First-principles data

According to r²SCANh+SOC, the neutral tin vacancy (site 2 of 2) in PtSe<sub>10</sub>Sn<sub>4</sub> [P-3m1, trigonal] (45-atom cell) (remark: doubtful: the cell's symmetry or starting geometry may have kept it from a lower structure) has a computed gap between filled and empty levels of 0.112 eV. At the DFT-PBEsol level, cadmium substituting for indium (site 1 of 2) in AlAs<sub>6</sub>Ga<sub>2</sub>In<sub>3</sub> [C2, monoclinic] (11.1% Cd) shows a computed gap between filled and empty levels of 0.000 eV. According to r²SCAN+rVV10, neutral interstitial boron in Co<sub>2</sub>N<sub>2</sub>Sr [I4/mcm, tetragonal] (30-atom cell) has a computed gap between filled and empty levels of 0.000 eV. According to DFT-HSE06, oxygen substituting for nitrogen in In<sub>4</sub>NP<sub>3</sub> [Pmm2, orthorhombic] (1 in 4) has a computed gap between filled and empty levels of 0.000 eV. At the rVV10 level, vanadium substituting for platinum in 1T-PtS<sub>2</sub> (11.1% V) (remark: doubtful: the moment doesn't fit the electron count, so bands are partly filled on this k-mesh) shows a computed gap between filled and empty levels of 0.000 eV. According to DFT (LDA), the neutral tin vacancy (site 2 of 2) in ordered Sn<sub>0.25</sub>Si<sub>0.25</sub>Ge<sub>0.5</sub> [C222, orthorhombic] (24-atom cell) has a computed gap between filled and empty levels of 0.000 eV. At the DFT-HSE06 level, zinc substituting for bismuth (site 3 of 3) in Bi<sub>3</sub>InS<sub>6</sub> [Cm, monoclinic] (1 in 9) shows a computed gap between filled and empty levels of 0.000 eV. According to DFT (LDA), lead substituting for tin (site 1 of 5) in Ge<sub>2</sub>Si<sub>5</sub>Sn<sub>5</sub> [P1, triclinic] (1 in 10) has a computed gap between filled and empty levels of 0.000 eV.